Calculated properties

Formula & Case & Theory & Remark & Integrated IR absorption intensity per cell, polarised along the surface normal [km/mol] \\
\hline
α-cristobalite SiO2(101) with 4.9 single silanols per nm² & band of the wag of OH2 bonded to Mg (mixed with the rock of OH2 bonded to Mg; skeletal bend at Si bonded to four O; one mode per cell) at the reacting site before the step Mg-O-H* + HfCl4 → Mg-O-HfCl3* + HCl (earlier: MgCp2 binds at O-H and loses Cp as CpH, then H2O replaces the grafted group's Cp with OH, releasing CpH), 1.6 nm² cell & r2SCAN+rVV10 & not checked against measurements; other bonds also changed, which the equation doesn't show & 24 \\
otherwise H-passivated (111) surface of Si & band of the Si-H stretch of SiH bonded to three Si (one mode per cell) beside the reacting site before the step SiH2Cl2(g) → SiH2Cl* + Cl* (at two neighbouring top atoms (bare Si and bare Si)), lateral cell size 1.2 nm² & DFT-PBEsol & not checked against measurements & 10 \\